amorphous SiO2 with a methylated surface, used as a model of SiOCH, having 2.8 Si-CH3 and 1.4 OH per square nanometer, reaction O-H* + Ru(tmm)(CO)3 → O-Ru(CO)3(tmm·H)* (Ru(tmm)(CO)3 = tricarbonyl(trimethylenemethane)ruthenium) at a full inhibitor layer of 1,3-dimethylimidazol-2-ylidene (bound by IMe + H* → C5H9N2*; 0.7 per nm²), A = 1.45 nm², P = 10 Pa
functional: transition-state theory on HSE06-D3(BJ)//r2SCAN+rVV10
remark: not checked against measurements; from a constrained structure, not a true saddle; one patch of a glass that a learned potential made; the slab may have a lower form; the true top may be higher; with estimated vibrations
activation energy of the reaction from the adsorbed state, from the local Arrhenius slope at 250 °C: 1.06 eV
log10 of the surface reaction rate constant relative to the adsorbed state, k in s⁻¹, T = 250 °C: 2.8
log10(k_rev/s⁻¹) at 250 °C: 5.0
base-10 logarithm of the per-site forward rate in s⁻¹ at 250 °C, assuming no reverse reaction: -6.0

clean TiN (100) facet, reaction Ru(PhEt)(Et-chd) → Ru(PhEt)* + Et-chd* (Ru(PhEt)(Et-chd) = (1-ethyl-1,4-cyclohexadiene)(ethylbenzene)ruthenium) at a full inhibitor layer of acetic acid (bound by AcOH → C2H3O2* + ½ H2; 5.6 per nm²), A = 1.78 nm², P = 10 Pa
functional: transition-state theory on r2SCAN+rVV10
remark: not checked against measurements; a structure isn't fully relaxed; from a constrained structure, not a true saddle; its electronic state is in doubt; with estimated vibrations
activation energy of the reaction from the adsorbed state, from the local Arrhenius slope at 250 °C: 4.89 eV
log10 of the first-order pre-exponential factor for reaction of the adsorbed species in s⁻¹ at 250 °C: 13.9
log10 of the surface reaction rate constant relative to the adsorbed state, k in s⁻¹, T = 250 °C: -33.2

bare W(110) slab, reaction MoCl5 → MoCl4* + Cl* at a full inhibitor layer of diethyl disulfide (bound by Et2S2 → 2 C2H5S*; 2.7 per nm²), less one molecule per cell,, A = 1.48 nm², P = 10 Pa
functional: transition-state theory on r2SCAN+rVV10
remark: not checked against measurements; from a constrained structure, not a true saddle; the inhibitors move aside, over an unknown barrier; with estimated vibrations
activation energy of the reaction from the adsorbed state, from the local Arrhenius slope at 400 °C: 0.59 eV
log10 of the first-order pre-exponential factor for reaction of the adsorbed species in s⁻¹ at 400 °C: 13.2
log10 of the surface reaction rate constant relative to the adsorbed state, k in s⁻¹, T = 400 °C: 8.8
log10(k_rev/s⁻¹) at 400 °C: 12.2
base-10 logarithm of the per-site forward rate in s⁻¹ at 400 °C, assuming no reverse reaction: 4.1

amorphous Si3N4 with surface densities of 4.3 NH2 and 4.3 NH per nm², reaction [C5H7O2]* + WCl5 → Cl* + [C5H7O2]WCl4 at a full inhibitor layer of acetylacetone (enol) (bound by Hacac + NH2* → C5H7O2* + NH3; 3.4 per nm²), A = 1.16 nm², P = 10 Pa
functional: transition-state theory on optB88-vdW//r2SCAN+rVV10
remark: not checked against measurements; a higher saddle may lie on the way; from a constrained structure, not a true saddle; its edge-sharing tetrahedra may be unusually reactive; one patch of a glass that a learned potential made; the slab has a lower form; with estimated vibrations
activation energy of the reaction from the adsorbed state, from the local Arrhenius slope at 400 °C: 4.15 eV
log10 of the surface reaction rate constant relative to the adsorbed state, k in s⁻¹, T = 400 °C: -17.8
log10(k_rev/s⁻¹) at 400 °C: -5.0
decadic logarithm of the reaction probability per incident molecule at 400 °C: -23.7

amorphous TiO2 with 4.1×10¹⁴ OH/cm², reaction O-H* + butanal → O-(butanal·H)*, A = 1.46 nm², P = 10 Pa
functional: transition-state theory on HSE06-D3(BJ)//r2SCAN+rVV10
remark: r2SCAN+rVV10 missed its lab check on sticking probabilities; one patch of a glass that a learned potential made
activation energy of the reaction from the adsorbed state, from the local Arrhenius slope at 250 °C: 0.51 eV
log10 of the surface reaction rate constant relative to the adsorbed state, k in s⁻¹, T = 250 °C: 7.0
log10(k_rev/s⁻¹) at 250 °C: 9.9
base-10 logarithm of the per-site forward rate in s⁻¹ at 250 °C, assuming no reverse reaction: 4.1

amorphous HfO2 with 6.7 OH per nm², reaction C6H11O* + H2O → C6H12O + OH* at a full inhibitor layer of 3-hexyne (bound by hexyne + H* → C6H11*; 2.5 per nm²), 1.19 nm² cell, gas at 10 Pa
functional: transition-state theory on ωB97M-V//r2SCAN+rVV10
remark: r2SCAN+rVV10 missed its lab check on layers' densities and losses; one patch of a glass that a learned potential made
activation energy of the reaction from the adsorbed state, from the local Arrhenius slope at 250 °C: 0.87 eV
log10 of the surface reaction rate constant relative to the adsorbed state, k in s⁻¹, T = 250 °C: 4.4
log10(k_rev/s⁻¹) at 250 °C: 12.1
E_a for desorption of the gaseous product (Arrhenius, 250 °C): 0.69 eV
log10 of the desorption rate constant of the gaseous product in s⁻¹ at 250 °C: 11.7
decadic logarithm of the reaction probability per incident molecule at 250 °C: -3.9

amorphous Ta2O5 with 4.7×10¹⁴ OH/cm², reaction O-H* + Ru(tmm)(CO)3 → O-Ru(CO)3(tmm·H)* (Ru(tmm)(CO)3 = tricarbonyl(trimethylenemethane)ruthenium) at a full inhibitor layer of trimethoxy(propyl)silane (bound by Si(nPr)(OMe)3 + H* → SiC5H13O2* + CH4O; 1.6 per nm²), less one molecule per cell,, A = 1.27 nm², P = 10 Pa
functional: transition-state theory on HSE06-D3(BJ)//r2SCAN+rVV10
remark: not checked against measurements; one patch of a glass that a learned potential made; the slab has a lower form; with estimated vibrations
activation energy of the reaction from the adsorbed state, from the local Arrhenius slope at 250 °C: 1.17 eV
log10 of the surface reaction rate constant relative to the adsorbed state, k in s⁻¹, T = 250 °C: 1.5
log10(k_rev/s⁻¹) at 250 °C: 0.7
base-10 logarithm of the per-site forward rate in s⁻¹ at 250 °C, assuming no reverse reaction: -5.3

bare Pt(111) slab, reaction Ru(tmm)(CO)3 → Ru(tmm)(CO)2* + CO* (Ru(tmm)(CO)3 = tricarbonyl(trimethylenemethane)ruthenium) at a full inhibitor layer of aniline (bound by aniline → aniline*; 1.8 per nm²), less one molecule per cell,, A = 1.67 nm², P = 10 Pa
functional: transition-state theory on r2SCAN+rVV10
remark: not checked against measurements; with estimated vibrations
activation energy of the reaction from the adsorbed state, from the local Arrhenius slope at 250 °C: 0.28 eV
log10 of the first-order pre-exponential factor for reaction of the adsorbed species in s⁻¹ at 250 °C: 13.1
log10 of the surface reaction rate constant relative to the adsorbed state, k in s⁻¹, T = 250 °C: 10.4
log10(k_rev/s⁻¹) at 250 °C: 7.5
base-10 logarithm of the per-site forward rate in s⁻¹ at 250 °C, assuming no reverse reaction: 4.2

bare Cu(111), reaction [C6H6N]* + Hf(OtBu)4 → OtBu* + [C6H6N]Hf(OtBu)3 (Hf(OtBu)4 = tetrakis(tert-butoxo)hafnium) at a full inhibitor layer of aniline (bound by aniline → C6H6N* + ½ H2; 5.4 per nm²), 1.48 nm² cell, gas at 10 Pa
functional: transition-state theory on rev-vdW-DF2//r2SCAN+rVV10
remark: not checked against measurements; a surface atom is drawn up, over an unknown barrier; an inhibitor lifts off the surface, over an unknown barrier; an unconfirmed saddle; with estimated vibrations
activation energy of the reaction from the adsorbed state, from the local Arrhenius slope at 250 °C: 1.96 eV
log10 of the surface reaction rate constant relative to the adsorbed state, k in s⁻¹, T = 250 °C: -7.3
log10(k_rev/s⁻¹) at 250 °C: 7.2
decadic logarithm of the reaction probability per incident molecule at 250 °C: -23.3

GaN(0001), with OH on three in four of the top Ga atoms and H2O on the rest, reaction OH* + BuSH → SBu* + H2O (BuSH = butanethiol), 1.05 nm² cell, gas at 10 Pa
functional: transition-state theory on optB88-vdW//r2SCAN+rVV10
remark: r2SCAN+rVV10 missed its lab check on sticking probabilities; a lower path may exist; other bonds change too; the polar slab has an unscreened field; the slab has a lower form
activation energy of the reaction from the adsorbed state, from the local Arrhenius slope at 250 °C: 1.15 eV
log10 of the surface reaction rate constant relative to the adsorbed state, k in s⁻¹, T = 250 °C: -0.5
log10(k_rev/s⁻¹) at 250 °C: 1.7
decadic logarithm of the reaction probability per incident molecule at 250 °C: -11.7

Cu2O(100) with 5.6 bridging OH/nm² (model of native copper oxide), reaction C2H3O2* + H2O → AcOH + OH* at a full inhibitor layer of acetic acid (bound by AcOH + OH* → C2H3O2* + H2O; 5.6 per nm²), A = 1.43 nm², P = 10 Pa
functional: transition-state theory on HSE06-D3(BJ)//r2SCAN+rVV10
remark: r2SCAN+rVV10 missed its lab check on layers' densities and losses; the reference surface relaxed to a lower form; the top comes before the co-reactant splits
activation energy of the reaction from the adsorbed state, from the local Arrhenius slope at 250 °C: 0.69 eV
log10 of the surface reaction rate constant relative to the adsorbed state, k in s⁻¹, T = 250 °C: 5.7
log10(k_rev/s⁻¹) at 250 °C: 2.8
decadic logarithm of the reaction probability per incident molecule at 250 °C: -9.3

hydroxylated monoclinic ZrO2(-111), with 4.5 bridging OH per nm², reaction [C2H3O2]* + Ru(tmm)(CO)3 → [C2H3O2]Ru(tmm)(CO)2* + CO (Ru(tmm)(CO)3 = tricarbonyl(trimethylenemethane)ruthenium) at a full inhibitor layer of acetic acid (bound by AcOH + OH* → C2H3O2* + H2O; 4.5 per nm²), 1.33 nm² cell, gas at 10 Pa
functional: transition-state theory on ωB97M-V//r2SCAN+rVV10
remark: not checked against measurements; with estimated vibrations
activation energy of the reaction from the adsorbed state, from the local Arrhenius slope at 250 °C: 1.93 eV
log10 of the surface reaction rate constant relative to the adsorbed state, k in s⁻¹, T = 250 °C: -5.5
log10(k_rev/s⁻¹) at 250 °C: 7.7
E_a for desorption of the gaseous product (Arrhenius, 250 °C): 0.41 eV
log10 of the desorption rate constant of the gaseous product in s⁻¹ at 250 °C: 10.2
decadic logarithm of the reaction probability per incident molecule at 250 °C: -15.8

bare Ru(0001) slab, reaction Hf(NO3)4 → HfN4O12* (with its ring open) at a full inhibitor layer of bis(dimethylamino)dimethylsilane (bound by SiMe2(NMe2)2 → SiC6H17N2* + ½ H2; 1.9 per nm²), A = 1.57 nm², P = 10 Pa
functional: transition-state theory on rev-vdW-DF2//r2SCAN+rVV10
remark: not checked against measurements; the inhibitors move aside, over an unknown barrier; with estimated vibrations
activation energy of the reaction from the adsorbed state, from the local Arrhenius slope at 250 °C: 0.26 eV
log10 of the surface reaction rate constant relative to the adsorbed state, k in s⁻¹, T = 250 °C: 10.6
log10(k_rev/s⁻¹) at 250 °C: 1.4
decadic logarithm of the reaction probability per incident molecule at 250 °C: 0.0

amorphous Al2O3 with 7.2 F per nm², reaction [C6H7N]* + MoO2Cl2 → [C6H7N]·MoO2Cl2 at a full inhibitor layer of aniline (bound by aniline → aniline*; 0.9 per nm²), 1.11 nm² cell, gas at 10 Pa
functional: transition-state theory on HSE06-D3(BJ)//r2SCAN+rVV10
remark: not checked against measurements; one patch of a glass that a learned potential made; the slab has a lower form; with estimated vibrations
activation energy of the reaction from the adsorbed state, from the local Arrhenius slope at 400 °C: 1.57 eV
log10 of the surface reaction rate constant relative to the adsorbed state, k in s⁻¹, T = 400 °C: 1.5
log10(k_rev/s⁻¹) at 400 °C: 12.7
E_a for desorption of the gaseous product (Arrhenius, 400 °C): 1.07 eV
log10 of the desorption rate constant of the gaseous product in s⁻¹ at 400 °C: 10.3
decadic logarithm of the reaction probability per incident molecule at 400 °C: -10.5

bare Mo(110) slab, reaction Mo(PhEt)2 → C16H19Mo* + H* (by C-H scission; Mo(PhEt)2 = bis(ethylbenzene)molybdenum) at a full inhibitor layer of pyridine (bound by pyridine → C5H4N* + ½ H2; 4.6 per nm²), less one molecule per cell,, A = 1.54 nm², P = 10 Pa
functional: transition-state theory on rev-vdW-DF2//r2SCAN+rVV10
remark: not checked against measurements; a spectator ligand has slipped on or left its metal; with estimated vibrations
activation energy of the reaction from the adsorbed state, from the local Arrhenius slope at 250 °C: 1.43 eV
log10 of the surface reaction rate constant relative to the adsorbed state, k in s⁻¹, T = 250 °C: -1.3
log10(k_rev/s⁻¹) at 250 °C: 1.3

Si(100)-(2×1):H with one H per dimer atom, reaction Si-H* + Hacac → Si-acac* + H2 (Hacac = acetylacetone (enol)), A = 1.18 nm², P = 10 Pa
functional: transition-state theory on r2SCAN+rVV10
remark: this method missed its lab check on sticking probabilities; a higher saddle may lie on the way
activation energy of the reaction from the adsorbed state, from the local Arrhenius slope at 250 °C: 1.18 eV
log10 of the first-order pre-exponential factor for reaction of the adsorbed species in s⁻¹ at 250 °C: 12.4
log10 of the surface reaction rate constant relative to the adsorbed state, k in s⁻¹, T = 250 °C: 1.0
log10(k_rev/s⁻¹) at 250 °C: -2.5
decadic logarithm of the reaction probability per incident molecule at 250 °C: -13.3

AlN(0001) with 75% of the surface Al atoms bearing NH2 and 25% bearing NH3, reaction N-H* + HfI4 → N-HfI3* + HI, A = 1.00 nm², P = 10 Pa
functional: transition-state theory on rev-vdW-DF2//r2SCAN+rVV10
remark: this method missed its lab check on sticking probabilities; the polar slab has an unscreened field
activation energy of the reaction from the adsorbed state, from the local Arrhenius slope at 250 °C: 0.33 eV
log10 of the surface reaction rate constant relative to the adsorbed state, k in s⁻¹, T = 250 °C: 9.6
decadic logarithm of the reaction probability per incident molecule at 250 °C: 0.0

adsorbate-free Ge(100) with p(2×2) dimer buckling, reaction SiH4 → SiH3* + H*, A = 1.28 nm², P = 10 Pa
functional: transition-state theory on r2SCAN+rVV10
remark: this method missed its lab check on sticking probabilities; a lower path may exist
activation energy of the reaction from the adsorbed state, from the local Arrhenius slope at 250 °C: 0.51 eV
log10 of the first-order pre-exponential factor for reaction of the adsorbed species in s⁻¹ at 250 °C: 12.2
log10 of the surface reaction rate constant relative to the adsorbed state, k in s⁻¹, T = 250 °C: 7.3
log10(k_rev/s⁻¹) at 250 °C: -3.9
base-10 logarithm of the per-site forward rate in s⁻¹ at 250 °C, assuming no reverse reaction: 0.2

amorphous WO3 with 4.1 OH per nm² (a model of tungsten's native oxide), reaction O-H* + MoO2Cl2 → O-MoO2Cl* + HCl at a full inhibitor layer of ethanol (bound by EtOH + OH* → C2H5O* + H2O; 3.4 per nm²), less one molecule per cell,, 1.46 nm² cell, gas at 10 Pa
functional: transition-state theory on rev-vdW-DF2//r2SCAN+rVV10
remark: not checked against measurements; from a constrained structure, not a true saddle; one patch of a glass that a learned potential made; with estimated vibrations
activation energy of the reaction from the adsorbed state, from the local Arrhenius slope at 400 °C: 0.63 eV
log10 of the surface reaction rate constant relative to the adsorbed state, k in s⁻¹, T = 400 °C: 8.5
log10(k_rev/s⁻¹) at 400 °C: 9.9
decadic logarithm of the reaction probability per incident molecule at 400 °C: -5.5